Simulation summary

C₂₁H₁₂OS₂ in P2/c by r2SCAN+rVV10 → electron effective mass m* 1.80 m0
Rb4CeTb3S8 in R-3m by r2SCAN+rVV10 → electron effective mass m* 0.64 m0
Ba₃Sc₂Sb₄ in C2/m by r2SCAN+rVV10 → electron effective mass m* 2.20 m0
Ni(OH)Cl in R3m by r2SCAN+U+rVV10 → electron effective mass m* 5.30 m0